Within RPBE//r2SCAN+rVV10, the removal of one surface atom as SiBr(g) on 4H-SiC(11-20), originally bare, with an adsorbed HBr density of 7.5 nm⁻² (1.07 nm² supercell) (remark: not checked against measurements; an upper bound) is found to have a removal energy (at the easiest site found, with any ligands taken from the surface) of 6.23 eV.

The removal of one surface atom as SiF4(g) on initially bare Si(111)-(2×2) adatom–rest-atom surface after adsorption of 7.8 HF per nm² (1.53 nm² supercell) was studied in HSE06//r2SCAN+rVV10 (remark: not checked against measurements; a rebuilt layer, which a real surface needn't reach; an upper bound), where its removal energy (at the easiest site found, with any ligands taken from the surface) equals 0.79 eV.

Within RPBE//r2SCAN+rVV10, the removal of one surface atom as GeF(g) on H-terminated Ge(100)-(2×1), one H per dimer atom, after substituting F for 1.6 H per nm² (1.28 nm² supercell) (remark: not checked against measurements; an upper bound) is found to have a removal energy (at the easiest site found, with any ligands taken from the surface) of 3.69 eV.